Formula & Symmetry & System & Functional & Remark & Result \\
\hline
titanium disilicide (TiSi2) & No. 70 & P interstitial (P_i), alternative low-energy site, P kicks out a host Si atom and occupies its site, coordinated by 5 Ti and 8 Si, 0.04 Å from the nearest ideal Si position, with host Si displaced off-lattice & r²SCAN+rVV10 on rescaled r²SCAN geometries & not checked against measurements; the lowest interstitial has a host atom off its site, which may take a high barrier to reach & relative energy (above r2SCAN's most stable site, which has P next to 5 Ti and 9 Si, host Si displaced off the lattice sites; without zero-point energy) 0.01 eV \\
amorphous In-Ga-Zn-O (In:Ga:Zn = 1:3:6) & - & Ga atom (bonded to 4 O; 3.76 Å from the defect) at an O vacancy holding one H (charge -1; as H on metal; the missing O was bonded to 1 Ga and 3 Zn; nearest metals Zn at 1.5 Å, Ga at 1.7 Å, Zn at 2.0 Å, Zn at 2.3 Å and Ga at 3.5 Å) & r²SCAN & such values missed their lab check; a learned potential made the glass; metals trap two of the electrons, and in HSE06 such forms are almost never as stable as charge +1 & quadrupole coupling C_Q of ⁷¹Ga 19.7 MHz; field-gradient asymmetry η 0.42 \\
aqueous conversion of [Ti(C2O4)(H2O)4]⁺ (octahedral, doublet, ligand bound by 2 carboxyl O) to [Ti(C2O4)(H2O)5]⁺ (pentagonal bipyramidal, doublet, ligand bound by 2 carboxyl O) & - & balanced by liquid water; ligand, in any protonation state: oxalate & ωB97M-V/SMD//B3LYP-D4 with no outer waters & not checked against measurements & standard Gibbs energy change at 25 °C 10.6 kJ/mol \\
reaction ScCp3* → ScCp2* + (Cp)* on Al/Sc-terminated Al3Sc(111) precovered with 10.3 Sc per nm² & - & in-plane cell area 2.03 nm² & rev-vdW-DF2 & this method missed its lab check on clean surfaces' barriers; the program warned about an electronic state; only an estimate, as no saddle converged & energy of the transition state relative to the gas-phase reactant -3.69 eV \\